Computed values

crystal & symmetry & system & functional & result \\
\hline
CoCu$_4$Nb & No. 216 & - & PBEsol+SOC & electronic DOS in a window of about ±0.2 eV centered on the Fermi energy 0.417 states/eV per atom \\
GeHfOs$_4$Zn$_2$ & No. 123 & - & LDA & electronic DOS in a window of about ±0.2 eV centered on the Fermi energy 0.833 states/eV per atom \\
AsRh$_2$Si & No. 26 & - & HSE12 & electronic DOS in a window of about ±0.2 eV centered on the Fermi energy 0.106 states/eV per atom \\
SSe$_3$Te$_2$TiZr$_2$ & No. 8 & - & rev-vdW-DF2 & electronic DOS in a window of about ±0.2 eV centered on the Fermi energy 0.287 states/eV per atom \\
AgCu$_3$S$_2$ & No. 166 & on the lattice of NaCu3S2 & LDA & electronic DOS in a window of about ±0.2 eV centered on the Fermi energy 0.097 states/eV per atom \\
Ag$_4$AuSc$_5$ & No. 123 & - & optB86b-vdW & electronic DOS in a window of about ±0.2 eV centered on the Fermi energy 0.876 states/eV per atom \\
AsSc$_2$Te & No. 166 & +1% uniaxial strain along [11-20] & LDA & electronic DOS in a window of about ±0.2 eV centered on the Fermi energy 0.452 states/eV per atom; Fermi-surface average of v$_F$ 4.816 10⁵ m/s; energy relative to the unstrained structure 0.806 meV per atom; axial stress under uniaxial loading (tensile positive) 1.129 GPa \\
Y2IrPd3 & R-3m & at 4 GPa & r2SCAN & electronic DOS in a window of about ±0.2 eV centered on the Fermi energy 0.711 states/eV per atom \\
Ba4Pt2AuZn & P-6m2 & +2.4% biaxial strain in the (11-20) plane, other dimensions held & r2SCAN+SOC & electronic DOS in a window of about ±0.2 eV centered on the Fermi energy 0.697 states/eV per atom \\
Au$_4$In$_3$Sb$_3$ & No. 156 & +2% biaxial strain in the (0001) plane, other dimensions held & r2SCAN & electronic DOS in a window of about ±0.2 eV centered on the Fermi energy 0.365 states/eV per atom; energy relative to the unstrained structure 9.297 meV per atom; average in-plane normal stress (+ tensile, − compressive) 2.967 GPa \\
Cr$_2$Ta$_5$ & No. 12 & - & r2SCAN & electronic DOS in a window of about ±0.2 eV centered on the Fermi energy 0.917 states/eV per atom; G$_H$ 63.79 GPa; Young's modulus E in the Hill approximation 174.1 GPa; Poisson's ratio (Hill) 0.365; longitudinal sound speed in the polycrystalline material 4.503 km s⁻¹; transverse elastic wave velocity in the polycrystal 2.077 km s⁻¹ \\
LiMg$_2$Sc$_2$ & No. 139 & - & LDA & electronic DOS in a window of about ±0.2 eV centered on the Fermi energy 1.050 states/eV per atom \\